With r2SCAN, we obtain for the hafnium zirconium niobium oxide HfZr2NbO (space group P4/mmm) a Hf 5d PDOS at EF (states/eV/Hf atom) of 0.41, a Zr 4d PDOS at EF (states/eV/Zr atom) of 0.49, a Nb 4d PDOS at EF (states/eV/Nb atom) of 0.88 and an O 2p PDOS at EF (states/eV/O atom) of 0.026.

Calculations on CeMoBO6 (space group P21/c) with r2SCAN+U (remark: One compound that might be among its lowest competing phases, CeMo16O44 (space group R-3, with 61 atoms in its primitive cell), went uncalculated, so the energy above the hull may be too low) yield a formation energy relative to the convex hull of 5 meV atom⁻¹.